Q: What does r2SCAN with spin–orbit coupling give for IrSI [Pmmn, #59]?
A: The valence spin splitting is 0.00 meV, the valence spin splitting coefficient α is 0.00 eV Å, the conduction spin splitting is 0.00 meV and the conduction spin splitting coefficient α is 0.00 eV Å.

Task: estimate the r2SCAN with spin–orbit coupling result for C6H6ClNO2S [Cc].
Answer: valence spin splitting 1 meV and conduction spin splitting 0.00 meV

Q: What does r2SCAN with spin–orbit coupling give for PaO(OH)Se [P2<sub>1</sub>/m, #11]?
A: The valence spin splitting is 0.00 meV, the valence spin splitting coefficient α is 0.00 eV Å, the conduction spin splitting is 0.00 meV and the conduction spin splitting coefficient α is 0.00 eV Å.

Q: What does r2SCAN with spin–orbit coupling give for AgCuIn<sub>10</sub>S<sub>16</sub> [P-4m2, #115]?
A: The valence spin splitting is 0.00 meV, the valence spin splitting coefficient α is 0.11 eV Å and the conduction spin splitting is 0.00 meV.

Task: estimate the r2SCAN with spin–orbit coupling result for Cs<sub>2</sub>NbSCl<sub>5</sub> [I4mm, #107].
Answer: valence spin splitting 0.00 meV and conduction spin splitting 0.00 meV

Q: What does r2SCAN with spin–orbit coupling give for Rb2AgAu3I8 [C2/c]?
A: The valence spin splitting is 0.00 meV, the valence spin splitting coefficient α is 0.00 eV Å, the conduction spin splitting is 0.00 meV and the conduction spin splitting coefficient α is 0.00 eV Å.

Task: estimate the r2SCAN with spin–orbit coupling result for C<sub>8</sub>H<sub>18</sub>N<sub>2</sub>O<sub>4</sub> [P-1, #2].
Answer: valence spin splitting 0.00 meV, valence spin splitting coefficient α 0.00 eV Å, conduction spin splitting 0.00 meV and conduction spin splitting coefficient α 0.00 eV Å

Q: What does r2SCAN with spin–orbit coupling give for RbNaSeO<sub>4</sub> [P6<sub>3</sub>, #173]?
A: The valence spin splitting is 10 meV, the valence spin splitting coefficient α is 0.09 eV Å and the conduction spin splitting is 0.00 meV.

Task: estimate the r2SCAN with spin–orbit coupling result for RbAlH<sub>2</sub> [Pnma, #62].
Answer: valence spin splitting 0.00 meV, valence spin splitting coefficient α 0.00 eV Å, conduction spin splitting 0.00 meV and conduction spin splitting coefficient α 0.00 eV Å

Task: estimate the r2SCAN with spin–orbit coupling result for K<sub>3</sub>Ag<sub>3</sub>MgBr<sub>8</sub> [R-3m, #166].
Answer: valence spin splitting 0.00 meV, valence spin splitting coefficient α 0.00 eV Å, conduction spin splitting 0.00 meV and conduction spin splitting coefficient α 0.00 eV Å

Task: estimate the r2SCAN with spin–orbit coupling result for AsS [Pbcn, #60].
Answer: valence spin splitting 0.00 meV, valence spin splitting coefficient α 0.00 eV Å, conduction spin splitting 0.00 meV and conduction spin splitting coefficient α 0.00 eV Å

Q: What does r2SCAN with spin–orbit coupling give for CsAgH<sub>2</sub>Cl<sub>4</sub> [I222, #23]?
A: The valence spin splitting is 23 meV and the conduction spin splitting is 0.00 meV.

Q: What does r2SCAN with spin–orbit coupling give for Hg3(AsO4)Cl [P213]?
A: The valence spin splitting is 3 meV and the conduction spin splitting is 7 meV.

Q: What does r2SCAN with spin–orbit coupling give for Ge<sub>2</sub>PoO<sub>6</sub> [P-31m, #162]?
A: The valence spin splitting is 0.00 meV, the valence spin splitting coefficient α is 0.00 eV Å, the conduction spin splitting is 0.00 meV and the conduction spin splitting coefficient α is 0.00 eV Å.

Q: What does r2SCAN with spin–orbit coupling give for Cs6Br2Cl3F [C2/m]?
A: The valence spin splitting is 0.00 meV, the valence spin splitting coefficient α is 0.00 eV Å, the conduction spin splitting is 0.00 meV and the conduction spin splitting coefficient α is 0.00 eV Å.

Task: estimate the r2SCAN with spin–orbit coupling result for LaBS<sub>3</sub> [Pna2<sub>1</sub>, #33].
Answer: valence spin splitting 0.00 meV and conduction spin splitting 22 meV

Q: What does r2SCAN with spin–orbit coupling give for C<sub>7</sub>H<sub>7</sub>Ag<sub>2</sub>BrO<sub>8</sub>S [P-1, #2]?
A: The valence spin splitting is 0.00 meV, the valence spin splitting coefficient α is 0.00 eV Å, the conduction spin splitting is 0.00 meV and the conduction spin splitting coefficient α is 0.00 eV Å.

Task: estimate the r2SCAN with spin–orbit coupling result for KNa2P3O6N3H3·2H2O [P-1].
Answer: valence spin splitting 0.00 meV, valence spin splitting coefficient α 0.00 eV Å, conduction spin splitting 0.00 meV and conduction spin splitting coefficient α 0.00 eV Å

Q: What does r2SCAN with spin–orbit coupling give for C<sub>13</sub>H<sub>8</sub>BrI<sub>2</sub>NO [P-1, #2]?
A: The valence spin splitting is 0.00 meV, the valence spin splitting coefficient α is 0.00 eV Å, the conduction spin splitting is 0.00 meV and the conduction spin splitting coefficient α is 0.00 eV Å.

Q: What does r2SCAN with spin–orbit coupling give for C13H10Cl2N2O [P-1]?
A: The valence spin splitting is 0.00 meV, the valence spin splitting coefficient α is 0.00 eV Å, the conduction spin splitting is 0.00 meV and the conduction spin splitting coefficient α is 0.00 eV Å.

Task: estimate the r2SCAN with spin–orbit coupling result for ZrO<sub>2</sub> [Pnma, #62].
Answer: valence spin splitting 0.00 meV, valence spin splitting coefficient α 0.00 eV Å, conduction spin splitting 0.00 meV and conduction spin splitting coefficient α 0.00 eV Å

Q: What does r2SCAN with spin–orbit coupling give for CaMg(SO<sub>4</sub>)<sub>2</sub> [P-3m1, #164]?
A: The valence spin splitting is 0.00 meV, the valence spin splitting coefficient α is 0.00 eV Å, the conduction spin splitting is 0.00 meV and the conduction spin splitting coefficient α is 0.00 eV Å.

Task: estimate the r2SCAN with spin–orbit coupling result for Na<sub>5</sub>TaS<sub>4</sub>Cl<sub>2</sub> [Amm2, #38].
Answer: valence spin splitting 0.00 meV, conduction spin splitting 12 meV and conduction spin splitting coefficient α 0.14 eV Å

Q: What does r2SCAN with spin–orbit coupling give for CdGaSbTe [R3m]?
A: The valence spin splitting is 0.00 meV, the valence spin splitting coefficient α is 0.06 eV Å, the conduction spin splitting is 3 meV and the conduction spin splitting coefficient α is 0.89 eV Å.

Task: estimate the r2SCAN with spin–orbit coupling result for RbLiTiSe<sub>3</sub> [C2/c, #15].
Answer: valence spin splitting 0.00 meV, valence spin splitting coefficient α 0.00 eV Å, conduction spin splitting 0.00 meV and conduction spin splitting coefficient α 0.00 eV Å

Task: estimate the r2SCAN with spin–orbit coupling result for Li2BaSnSe4 [I-42m].
Answer: valence spin splitting 0.00 meV, valence spin splitting coefficient α 0.11 eV Å and conduction spin splitting 0.00 meV

Task: estimate the r2SCAN with spin–orbit coupling result for C<sub>3</sub>H<sub>6</sub>O<sub>2</sub> [Pnma, #62].
Answer: valence spin splitting 0.00 meV, valence spin splitting coefficient α 0.00 eV Å, conduction spin splitting 0.00 meV and conduction spin splitting coefficient α 0.00 eV Å

Task: estimate the r2SCAN with spin–orbit coupling result for Li2ScNpO6 [R3].
Answer: valence spin splitting 47 meV and conduction spin splitting 23 meV

Q: What does r2SCAN with spin–orbit coupling give for C<sub>20</sub>H<sub>14</sub>N<sub>4</sub> [P-1, #2]?
A: The valence spin splitting is 0.00 meV, the valence spin splitting coefficient α is 0.00 eV Å, the conduction spin splitting is 0.00 meV and the conduction spin splitting coefficient α is 0.00 eV Å.

Task: estimate the r2SCAN with spin–orbit coupling result for NaTlWS<sub>4</sub> [P2<sub>1</sub>/m, #11].
Answer: valence spin splitting 0.00 meV, valence spin splitting coefficient α 0.00 eV Å, conduction spin splitting 0.00 meV and conduction spin splitting coefficient α 0.00 eV Å

Task: estimate the r2SCAN with spin–orbit coupling result for BaTa<sub>2</sub>O<sub>6</sub> [Pmma, #51].
Answer: valence spin splitting 0.00 meV, valence spin splitting coefficient α 0.00 eV Å, conduction spin splitting 0.00 meV and conduction spin splitting coefficient α 0.00 eV Å

Q: What does r2SCAN with spin–orbit coupling give for K<sub>2</sub>UB<sub>2</sub>O<sub>7</sub> [C2/c, #15]?
A: The valence spin splitting is 0.00 meV, the valence spin splitting coefficient α is 0.00 eV Å, the conduction spin splitting is 0.00 meV and the conduction spin splitting coefficient α is 0.00 eV Å.